Calculated properties

With ωB97X-V, we obtain for the transition state of the gas-phase abstraction Ru(CH2CHCHCH2)(PhEt) + O → Ru(cyclo[C(CHCH3)CHCHCHCHCH])(CH2CHCHCH2) + OH (triplet path; PhEt: ethylbenzene) a bond-breaking C···H distance of 1.33 angstrom, an order of the breaking carbon-hydrogen bond from Mayer analysis of 0.50, an O-H distance (forming bond) of 1.18 angstrom and a Mayer bond order of the forming O-H bond of 0.50.

With optB88-vdW on rev-vdW-DF2 geometries, we obtain for an ordered monolayer of the phosphonic acid C8H19O3P (R-PO(OH)2 → RPO3H* + H*, R = octyl, H* on a surface anion) on bare rutile GeO2(110) (2.8 molecules per nm², 1 per cell) (remark: this kind of calculation missed its lab check; sensitive to the slab's thickness; such changes were mostly too negative) a surface-dipole contribution to the work function change on coating (vacuum-level step, no band bending) of -2.37 eV.

Calculations on an O atom (neighbours Zn at 1.97 Å (which has 4 O), Zn at 1.97 Å (4 O), Ga at 2.00 Å (5 O), Zn at 2.08 Å (4 O); 2.56 Å from the defect) at an O vacancy (charge +2; the missing O was bonded to 4 Zn; nearest metals Zn at 1.9 Å, Zn at 2.2 Å, Zn at 2.4 Å, Zn at 2.7 Å and Zn at 2.9 Å) in In-Ga-Zn oxide (amorphous, 1:1:2 metal atomic ratio) with LAK ΔSCF on r2SCAN geometries (remark: not checked against measurements; a learned potential made the glass; without the cell's charged background, about 0.2 eV higher per unit of positive charge) yield an O 1s XPS binding energy shift vs. the mean over O atoms in the defect-free film of 0.29 eV.

Calculations on the reaction H2* → 2 H* on Al-terminated RuAl(100) precovered with 3.7 N(CH3)2 per nm² (in-plane cell area 1.07 nm²) with RPBE//rev-vdW-DF2 (remark: the layer rearranges into a lower form than its reference; the layer has a lower arrangement that the search missed; counts from the reactant's rearranged layer) yield a reaction barrier measured from the adsorbed reactant of 1.11 eV.

Calculations on an O atom (bonded to 2 In and 1 Ga; to 3 In and 1 Ga without the defect; 3.18 Å from the defect) at interstitial H (charge +1; as a hydroxyl; nearest metals Zn at 2.3 Å, Zn at 2.5 Å, In at 2.6 Å, In at 2.8 Å and In at 2.8 Å) in In-Ga-Zn oxide (amorphous, 3:1:1 metal atomic ratio) with LAK on r2SCAN geometries (remark: such values missed their lab check; a learned potential made the glass; includes a lasting rearrangement of the glass) yield a C_Q(¹⁷O) of 4.33 MHz.

Calculations on one impact of a neutral 25 eV H atom on Si(100)-(2×1), with one H on each dimer atom (incident along the normal, on a line that passes 1.92 Å from Si 1.2 Å below the top and 0.14 Å from Si 2.5 Å below the top, slab at 0 K, depths below the host's highest atom, negative above it) with r2SCAN molecular dynamics (remark: the pseudopotentials make the closest collision's repulsion too low; one trajectory, not a mean) yield an instantaneous slab kinetic energy (t = 59.2 fs) of 1.30 eV and an instantaneous slab kinetic energy (t = 99.5 fs) of 2.97 eV.

Calculations on the band of the bend of OH bonded to Ga (the higher in wavenumber of 2 such; one mode per cell) at the reacting site before the step O-H* + O-ZnEt* → (O)2Zn* + C2H6 (earlier: ZnEt2 binds at O-H and loses Et as C2H6) on amorphous InGaZnO4 with 6.9 OH per nm² (1.2 nm² cell) with rev-vdW-DF2 (remark: not checked against measurements; one small patch, and a learned potential made the glass) yield an absolute IR intensity A per cell (E-field perpendicular to the surface) of 8.8 km/mol.

With LAK ΔSCF on r2SCAN geometries, we obtain for a Ga atom (neighbours O at 1.80, 1.81 and 1.93 Å; H at 1.65 Å; nearest metal Ga at 3.01 Å; 1.65 Å from the defect) at an O vacancy holding one H (charge +1; as H on metal; the missing O was bonded to 1 In, 2 Ga and 1 Zn; nearest metals Ga at 1.8 Å, Zn at 2.2 Å, In at 2.4 Å, Ga at 3.1 Å and Zn at 3.5 Å) in In-Ga-Zn oxide (amorphous, 2:3:1 metal atomic ratio) (remark: not checked against measurements; a learned potential made the glass; includes a lasting rearrangement of the glass; without the cell's charged background, about 0.2 eV higher per unit of positive charge) a Ga 2p XPS binding energy shift vs. the mean over Ga atoms in the defect-free film of 0.07 eV.